First-principles data

| crystal | symmetry | case | theory | remark | surface energy γ [J/m²] | experiment |
|---|---|---|---|---|---|---|
| ZrO2 | C2/m | (001) surface, 13.0 Å film | HISS+SOC | doubtful: it includes the strain energy of another functional's geometry | 1.4 | ZrO2 (amorphous): mean surface energy = 0.5 J/m² (surface in air, drop solution calorimetry) |
| BaSrSeTe | R3m | (11-20) surface, 4.6 Å film | PET-OMAD-S (machine-learned potential) | - | 0.5 | - |
| (101̄0) Hf₄In₂BN surface | P3̄m1, no. 164 | 5.8 Å thin film | PET-MAD-S 1.6 (machine-learned potential) | - | 2.1 | - |
| (100) NbMoGe₄ surface | C2/m, no. 12 | 12.5 Å thin film | r2SCAN | - | 1.4 | - |
| (010) Ag₂HgSiSe₃Te surface | Cm, no. 8 | 12.5 Å thin film | r2SCAN | - | 0.3 | - |
| (101̄0) La₂Pd₃Zn₆ surface | P6̄2m, no. 189 | 19.8 Å thin film | r2SCAN | - | 1.1 | - |
| BaTiO3 | C2/m | (100) surface, 12.9 Å film | PBEsol | - | 0.3 | - |
| (110) Ti₂CO surface | I4₁/amd, no. 141 | 4.5 Å thin film | HSE06 | doubtful: it includes the strain energy of another functional's geometry | 3.0 | - |
| NaFeGe2O6 | C2/c | (001) surface, 5.3 Å film | r2SCAN | not the ground state | 1.2 | - |
| (010) Sr₂CaIr surface | Pnma, no. 62 | 4.8 Å thin film | HSE06 | doubtful: it includes the strain energy of another functional's geometry | 0.5 | - |
| (101̄0) Ba₂Ag₃In₆ surface | P6̄2m, no. 189 | 22.3 Å thin film | r2SCAN | - | 0.6 | - |
| (100) CrFe₂Rh surface | I4/mmm, no. 139 | 7.2 Å thin film | PET-OMat-S (machine-learned potential) | - | 2.4 | - |
| (010) TlCdSb surface | Pnma, no. 62 | 4.9 Å thin film | HSE06 | doubtful: it includes the strain energy of another functional's geometry | 0.3 | - |
| (311) CaF₂ surface | Fm3̄m, no. 225 | 8.2 Å thin film | HSE06 | - | 1.0 | CaF2 (fluorite, Fm-3m): surface energy = 0.45 J/m² (controlled cleavage) |
| (0001) Nb₃Se₄ surface | P6₃/m, no. 176 | 5.1 Å thin film | PBEsol | - | 1.1 | - |
| (001) SrPtGe surface | P2₁3, no. 198 | 9.9 Å thin film | HSE06 | doubtful: it includes the strain energy of another functional's geometry | 1.1 | - |